Computed values

Ga substituting for Zn in ScPt6Zn (P4/mmm) (1 in 4) was studied in r2SCAN, where its average DOS within approximately ±0.4 eV of the Fermi level equals 0.625 states/eV per atom.
A neutral missing molybdenum atom (V_Mo) (site 3 of 5) in Mo7TaN8 (Cm) (32 atoms per supercell) was studied in r2SCAN, where its average DOS within approximately ±0.4 eV of the Fermi level equals 0.402 states/eV per atom.
A neutral sulfur antisite on the selenium site (S_Se) (site 2 of 2) in Cd5S2Se3 (C2) (40-atom supercell, referenced to the pure elements) was studied in optB88-vdW (remark: doubtful: it includes the strain energy of another functional's geometry), where its ΔEf equals -0.54 eV.
Within r2SCAN+D3(BJ)+SOC, L12 InPt3 is found to have an average DOS within approximately ±0.4 eV of the Fermi level of 0.653 states/eV per atom.
The (010) surface of SnTiS4 (P21/c) (9.2 Å thick film) was studied in N12, where its ionization energy equals 5.18 eV.
Within PBEsol, Cd6S5Se (P2/m) is found to have an average DOS within approximately ±0.4 eV of the Fermi level of 0.204 states/eV per atom.
Within r2SCAN+D3(BJ)-ATM, an indium-on-tin substitution (In_Sn) (next to 4 S and 2 Te) in PtSn3S6Te2 (Cm) (1 out of 12) (remark: doubtful: it includes the strain energy of another functional's geometry) is found to have an energy of substitution of -0.10 eV.
Zn8Cd4Mg4AsTe15 (Cm) was studied in HSE06, where its calculated largest eigenvalue gap in the neighborhood of the Fermi level equals 1.990 eV and its calculated HOMO-LUMO energy gap ΔEHL equals 0.000 eV.
Within WC, a sodium-on-titanium substitution (Na_Ti) in rhombohedral barium metatitanate (R3m) (1 out of 7) is found to have a total magnetic moment per cell of 2.979 Bohr magnetons and a largest local spin magnetic moment μ_spin of 0.206 Bohr magnetons.
Within HSE06+D3(BJ), W2Ta2Se7Te (Pm) is found to have an average DOS within approximately ±0.4 eV of the Fermi level of 0.322 states/eV per atom.
Ti7VMo4Co4 (Fd-3m) (far pair) was studied in HSE12s (remark: doubtful: it includes the strain energy of another functional's geometry), where its pair interaction energy E_int (negative values indicate attraction) equals 0.315 eV.
Within r2SCAN, InMo4GeC2 (P-6m2) is found to have a lattice parameter a of 3.139 Å, a c of 13.10 Å, a ρ of 8.844 g/cm^3, an average nearest-neighbour interatomic distance of 2.295 Å and a shortest nearest-neighbor distance of 2.103 Å.
Within LDA, the (110) surface of SnCoRhTi (F-43m) (6.5 Å thick film) (remark: not the ground state) is found to have a calculated bandgap of 0.00 eV.
A neutral niobium antisite on the sodium site (Nb_Na) (14-fold site) in NbNa3S2Se2 (Fmm2) (32 atoms per supercell) was studied in r2SCAN, where its total magnetic moment per cell equals 2 Bohr magnetons and its largest local spin magnetic moment μ_spin equals 1.005 Bohr magnetons.
In4P3Sb (Pmm2) was studied in r2SCAN+rVV10, where its calculated largest eigenvalue gap in the neighborhood of the Fermi level equals 0.305 eV and its calculated HOMO-LUMO energy gap ΔEHL equals 0.305 eV.
Within PBEsol, a 2D form of ZnSnTe2 (remark: doubtful) is found to have a conduction band minimum below the vacuum level of 4.65 eV.